Crystal & Space group & System & Theory & Remark & Result \\
\hline
tetragonal Sc-Au-Ag compound ScAuAg & I4mm, no. 107 & - & PET-OMat-S (machine-learned potential) & without LO-TO splitting & highest-frequency Γ mode without LO–TO splitting 211 cm^-1 \\
orthorhombic silver oxide (Ag$_{2}$O$_{3}$) & Fdd2, no. 43 & (110) surface, thickness t = 16.2 Å & DFT (PBEsol) & - & electron affinity χ 6.15 eV \\
triclinic Bi1 Ge1 Te3 & P$\bar{1}$, no. 2 & Ga$_{\mathrm{Ge}}$ center, 1/6 substitution & MACE-MPA-0 (machine-learned potential) & - & ΔE$_{sub}$ -0.31 eV \\
Cu7Si & Fm-3m & neutral Cu vacancy (next to 12 Cu), 32-atom cell & DFT (r2SCAN) & - & mean radial shift ⟨Δr⟩ of the defect's first neighbours (negative if inward) -0.022 Å; maximum host-atom displacement Δr$_{max}$ 0.022 Å \\
monoclinic magnesium silver indium sulfide (Mg$_{2}$AgInS$_{4}$) & Cm, no. 8 & - & hybrid DFT (HSE06) & doubtful & reciprocal of the direction-averaged inverse hole effective mass 0.900 m₀ \\
orthorhombic calcium nickel oxide (CaNi$_{2}$O$_{5}$) & Pmmn, no. 59 & (100) surface, thickness t = 8.9 Å & r2SCAN+rVV10 & - & net magnetic moment μ 0.25 μ_B/atom \\
monoclinic S5 Te1 W3 & Cm, no. 8 & - & PET-OMat-S+D3(BJ) (machine-learned potential) & - & ΔE$_{f}$ -0.79 eV atom⁻¹ \\
rhombohedral scandium bismuth ruthenium oxide (ScBiRu$_{2}$O$_{6}$) & R3, no. 146 & V$_{\mathrm{O}}^{×}$ center (3-fold site), 30-atom supercell, referenced to the pure elements & DFT (PBEsol) & doubtful: it relaxed to a cell whose proportions differ from the given one's by over 8% & ΔE$_{f}$ 3.30 eV \\
tetragonal Mo-Pt compound Mo$_{5}$Pt$_{4}$ & I4/mmm, no. 139 & (110) surface, thickness t = 11.8 Å & optPBE-vdW & doubtful: it includes the strain energy of another functional's geometry & γ$_{surf}$ 2.22 J/m2 \\
tetragonal Mn-Pd-Ga compound MnPd$_{14}$Ga & P4/mmm, no. 123 & Cd$_{\mathrm{Pd}}$ center (site 2 of 5), 1/28 substitution & hybrid DFT (HSE06) & doubtful & net spin magnetic moment per cell 15.07 μ_B \\
BaAg2HfSe4 & I222 & (001) surface, 8.5 Å film & hybrid DFT (HSE06) & - & calculated energy band gap 2.50 eV \\
tetragonal tin silicide (Sn$_{3}$Si$_{11}$) & I$\bar{4}$m2, no. 119 & V$_{\mathrm{Si}}^{×}$ center (site 6 of 6), supercell of 28 atoms, under tin-rich conditions & hybrid DFT (HSE06) & doubtful: it includes the strain energy of another functional's geometry & ΔE$_{f}$ 4.04 eV \\
hexagonal Y-Pt-Pd-Sn compound Y$_{3}$PtPd$_{2}$Sn$_{3}$ & P$\bar{6}$2m, no. 189 & (10$\bar{1}$0) surface, thickness t = 6.4 Å & HSEsol & - & vacuum work function 3.23 eV \\
TiPt6Ga & P4/mmm & - & DFT (PBEsol) & - & calculated energy band gap 0.00 eV \\
Ti2Sn2SSe7 & P3m1 & neutral Se interstitial, 36-atom cell & DFT (LDA) & doubtful: the cells may differ in a second way, such as a distortion that only some of them made, so their differences needn't come from the stated change & calculated energy separation between the highest filled and lowest empty states 0.000 eV \\
orthorhombic P1 Pd4 Si1 & Fddd, no. 70 & Ge$_{\mathrm{Si}}$ center, 1/4 substitution & LAK & doubtful: it includes the strain energy of another functional's geometry & ΔE$_{sub}$ 0.40 eV \\